Calculated properties

Formula	Space group	System	Method	Remark	Result
monoclinic ZrO2	P21/c	Cl on O's site next to Sc on Zr's site, charge -1, spin 1/2, on the O site with 3 Zr at a mean 2.09 Å, about C1 symmetry, nucleus: Zr with 7 O at 2.05 to 2.30 Å, 5.6 Å from the atom with the most spin	r2SCAN on HSE06 geometries	not checked against measurements	⁹¹Zr nuclear quadrupole coupling constant (NQCC) -25.4 MHz
ordered Hf₀.₅Zr₀.₅O₂	Pc, #7	complex of an interstitial H atom and an Y-on-Zr substitution (Hᵢ–Y(Zr)), polar orthorhombic phase, Hf and Zr in alternate (001) planes, charge -1, spin 1/2, about C1 symmetry, nucleus: Zr with 7 O at 2.04 to 2.31 Å, 3.55 Å from the atom with the most spin	HSE06	not checked against measurements; this charge is never the stable one	⁹¹Zr nuclear quadrupole coupling constant (NQCC) 21.5 MHz; quadrupole asymmetry parameter 0.70